Computed values

formula  space group  system  functional  remark  result
Ni5Au  P4/mmm  -  DFT-PBEsol  -  speed of sound (shear waves, polycrystal) 2.596 km s⁻¹; Debye temperature from elastic constants 383.3 K
GaPSi  R3m  -  DFT-r2SCAN  -  speed of sound (shear waves, polycrystal) 4.158 km s⁻¹; Debye temperature from elastic constants 502.9 K
Cr2FeGaN  P4/mmm  -  DFT-r2SCAN  -  speed of sound (shear waves, polycrystal) 2.931 km s⁻¹; Debye temperature from elastic constants 425.2 K
AgBaNaSe2  Cmme  on the lattice of BaAgCuSe2  DFT-PBEsol  -  speed of sound (shear waves, polycrystal) 1.994 km s⁻¹; Debye temperature from elastic constants 233.4 K
CrFrTe2  R-3m  on the lattice of FrCrSe2  DFT-PBEsol  -  speed of sound (shear waves, polycrystal) 1.879 km s⁻¹; Debye temperature from elastic constants 212.3 K; average electron speed at the Fermi level 2.840 10⁵ m/s
BeCd3SeTe3  Amm2  -  DFT-r2SCAN  -  speed of sound (shear waves, polycrystal) 1.803 km s⁻¹; Debye temperature from elastic constants 193.2 K
Fe7Pb  I4/mmm  -  DFT-PBEsol  -  speed of sound (shear waves, polycrystal) 2.629 km s⁻¹; Debye temperature from elastic constants 378.4 K
TiV2Cr  Immm  -  DFT-r2SCAN  -  speed of sound (shear waves, polycrystal) 3.045 km s⁻¹; Debye temperature from elastic constants 427.4 K
H4Na2Ni  I4/mmm  -  DFT-HSE06  doubtful  speed of sound (shear waves, polycrystal) 3.133 km s⁻¹; Debye temperature from elastic constants 483.9 K
ZrNi7  P-6m2  -  DFT-r2SCAN  -  speed of sound (shear waves, polycrystal) 2.549 km s⁻¹; Debye temperature from elastic constants 376.6 K
I3In2Na  Immm  -  DFT-PBEsol  -  speed of sound (shear waves, polycrystal) 1.168 km s⁻¹; Debye temperature from elastic constants 116.6 K
Al6N5P  R3  -  DFT-r2SCAN  -  speed of sound (shear waves, polycrystal) 5.814 km s⁻¹; Debye temperature from elastic constants 845.9 K
Mg5PbSe6  C2/m  -  DFT-PBEsol  -  speed of sound (shear waves, polycrystal) 2.692 km s⁻¹; Debye temperature from elastic constants 319.0 K
Cd2GeSe4  Ama2  -  MACE-MPA-0 (machine-learned potential)  -  speed of sound (shear waves, polycrystal) 1.350 km s⁻¹; Debye temperature from elastic constants 146.3 K
BiNaO6Ti2  C2/m  -  DFT-r2SCAN  -  speed of sound (shear waves, polycrystal) 2.922 km s⁻¹; Debye temperature from elastic constants 390.2 K
C4NbScZr2  Imma  -  PET-OMAD-S (machine-learned potential)  -  speed of sound (shear waves, polycrystal) 4.884 km s⁻¹; Debye temperature from elastic constants 700.9 K